{"formula": "amorphous In-Ga-Zn-O (In:Ga:Zn = 3:1:2)", "case": "Ga atom (bonded to 4 O; 3.82 Å from the defect) at an O vacancy (charge 0; the missing O was bonded to 3 In; nearest metals In at 1.3 Å, In at 1.9 Å, In at 2.6 Å, In at 3.6 Å and Zn at 3.8 Å)", "xc": "r²SCAN", "remark": "such values missed their lab check; a learned potential made the glass", "quadrupole coupling C_Q of ⁷¹Ga [MHz]": 13.0, "field-gradient asymmetry η": 0.83}
{"formula": "the reaction CH2NH* → CH2* + NH* on Al-terminated θ-CuAl2(001)", "xc": "rev-vdW-DF2", "C-N distance in the transition state (breaking bond) [Å]": 2.33, "magnitude of the transition state's imaginary frequency (rigid slab) [cm-1]": 437, "net Bader charge on the adsorbate in the transition state [e]": -2.12, "zero-point correction to the forward barrier [eV]": -0.14}
{"formula": "Ru at the Σ5 (210)[001] symmetric tilt grain boundary in fcc Cu", "case": "one solute atom per 0.86 nm²", "xc": "RPBE", "remark": "only its sign in r2SCAN was checked against measurements", "Rice-Wang change in the work of separation per solute atom (negative if embrittling) (solute left where the cleavage finds it) [eV]": 0.97}
{"formula": "CH3(ads) on PhEt/Mo(110) (PhEt coverage 1.7 nm⁻²)", "case": "1.75 nm² cell, PhEt: ethylbenzene", "xc": "RPBE//rev-vdW-DF2", "remark": "the same calculation in rev-vdW-DF2 missed its lab check on clean surfaces; the search may have missed a lower arrangement of the layer; the clean surface's cell may differ in width", "change in adsorption energy from the clean surface (positive if weaker) [eV]": 0.22}
{"formula": "vitreous TiO2", "case": "one Ar atom, at the bottleneck of one simulation cell, within a ring of 5 Ti and 5 O, centered 1.62 Å from the nearest atom of the unperturbed glass, shortest contact Ar···O 2.44 Å", "xc": "rev-vdW-DF2 on r2SCAN+rVV10 geometries", "remark": "not checked against measurements; a learned potential made the glass; bonds of the glass change", "barrier to permeation (highest point of the easiest path through the glass, relative to the free gas) [eV]": 3.67, "barrier to diffusion (highest point of the easiest path through the glass, relative to the lowest site) [eV]": 3.15}
{"formula": "amorphous-phase InGaZnO4", "case": "Ga atom (neighbours O at 1.85, 1.85 and 1.90 Å; H at 1.60 Å; nearest metal Zn at 3.05 Å; 1.6 Å from the defect) at an O vacancy holding one H (charge +1; as H on metal; the missing O was bonded to 1 Ga and 2 Zn; nearest metals Ga at 1.7 Å, Zn at 2.2 Å, Zn at 2.3 Å, Ga at 3.2 Å and Ga at 3.4 Å)", "xc": "HSE06 ΔSCF on r2SCAN geometries", "remark": "not checked against measurements; a learned potential made the glass; without the cell's charged background, about 0.2 eV higher per unit of positive charge", "core-level Ga 2p binding-energy shift (relative to its element's mean in the defect-free film) [eV]": 0.06}
{"formula": "wurtzite Ga0.75Sc0.25N with 16.7% Lu on the cation sublattice", "case": "stress-free, Ga28Sc12Lu8N48 SQS supercell, one configuration, monodomain", "xc": "GGA-PBEsol", "remark": "not checked against measurements", "piezoelectric constant e33 [C/m²]": 2.29, "piezoelectric constant e31 [C/m²]": -0.58, "piezoelectric constant e15 [C/m²]": -0.24, "piezoelectric constant e31,f of a clamped film [C/m²]": -2.16}
{"formula": "clean Co(0001)", "case": "reaction Ru(tmm)(CO)3 → C7H5O3Ru* + H* (by C-H scission; Ru(tmm)(CO)3 = tricarbonyl(trimethylenemethane)ruthenium) at a full inhibitor layer of aniline (bound by aniline → C6H6N* + ½ H2; 2.0 per nm²), 1.47 nm² supercell, gas pressure 10 Pa", "xc": "transition-state theory on r2SCAN+rVV10", "remark": "not checked against measurements; from a constrained structure, not a true saddle; the inhibitors move aside, over an unknown barrier; the top may be a constrained point on the way into the layer; with estimated vibrations", "Arrhenius activation energy of the reaction from the adsorbed state (250 °C) [eV]": 0.73, "log10 of the prefactor of the reaction from the adsorbed state in s⁻¹ (250 °C)": 12.1, "log10 of the rate constant of the reaction from the adsorbed state in s⁻¹ (250 °C)": 5.0, "log10 of the reverse rate constant in s⁻¹ (250 °C)": -7.4, "log10 of the reaction probability per collision (250 °C)": -7.1}
{"formula": "reaction 2 RuCp2(g) + 6 SiH3Cl(g) → Ru2Si3(s) + 3 SiCl2(g) + 10 C2H2(g) + 9 H2(g)", "xc": "r2SCAN+rVV10//rev-vdW-DF2", "remark": "this method missed its lab check, putting depositions too far uphill", "electronic reaction energy [eV]": 23.69, "reaction free energy with each gas at 1 bar (200 °C) [eV]": 12.41, "reaction free energy with each gas at 1 bar (300 °C) [eV]": 10.32, "reaction free energy with each gas at 1 bar (400 °C) [eV]": 8.22}
{"formula": "gaseous GeCl3(OH)", "case": "name: trichloro(hydroxy)germane", "xc": "ωB97M-V//ωB97X-D3(BJ)", "remark": "not checked against measurements", "vertical ionization energy [eV]": 11.96, "adiabatic ionization energy [eV]": 11.22, "vertical electron affinity [eV]": 0.17, "adiabatic electron affinity [eV]": 1.68, "anion vertical detachment energy [eV]": 3.52}
{"formula": "Ge", "case": "Ga substitutional (Ga_Ge)", "xc": "HSE06 + a hydrogenic model with r2SCAN's band mass", "remark": "an unsure finite-size correction; spin-orbit coupling matters here, and is left out; this method missed its lab check", "transition level above valence band (0/-1) [eV]": 0.01, "transition level below conduction band (0/-1) [eV]": 0.75, "expt.": "Ge (Fd-3m): defect level above the valence band = 10.8 meV (for Ga, acceptor, ground state), defect level above the valence band = 0.011 eV (for Ga, shallow acceptor)"}
{"formula": "net reaction Co(CO)4(g) + Si2H6(g) = CoSi2(s) + 4CO(g) + 3H2(g)", "xc": "ωB97M-V with measured sublimation enthalpies and rev-vdW-DF2's formation energy of the solid", "remark": "this method missed its lab check", "reaction enthalpy at 298 K [eV]": -1.88}
{"formula": "YPtP", "sg": "P-6m2", "case": "DFT-r2SCAN optimised crystal structure", "xc": "r2SCAN + Boltzmann transport with a constant relaxation time", "remark": "this method missed its lab check on Hall coefficients for a constant mean free path; a component's sign depends on the scattering that is assumed", "ordinary weak-field Hall coefficient at 295 K (negative if electron-like) (field along a) [×10⁻¹⁰ m³/C]": 0.232, "ordinary weak-field Hall coefficient at 295 K (negative if electron-like) (field along c) [×10⁻¹⁰ m³/C]": 15.0, "ordinary weak-field Hall coefficient at 295 K (negative if electron-like) (averaged over directions) [×10⁻¹⁰ m³/C]": 5.17}
{"formula": "gaseous CoH(PF3)4", "xc": "PBE0-D3(BJ)", "Co-P distance (centre to ligand) [Å]": 2.045, "Co-H distance (centre to ligand) [Å]": 1.476, "intrinsic atomic orbital charge on the central Co [e]": 0.05, "Bader charge on the central Co [e]": -0.08}
{"formula": "gas-phase dissociative electron attachment e⁻ + MeOH → CH3⁻ + OH", "case": "parent molecule: methanol", "xc": "PBE0-D3(BJ)//ωB97X-D3(BJ)", "remark": "not checked against measurements", "thermochemical threshold energy at 0 K [eV]": 3.88}
{"formula": "gas-phase reaction CH2CHCHCCH2 → CH2CCHCCH + H2", "xc": "rev-vdW-DF2//PBE0-D3(BJ)", "remark": "the same calculation in ωB97M-V missed its lab check on main-group barriers", "activation enthalpy at 298 K (one step) [kJ/mol]": 312.1}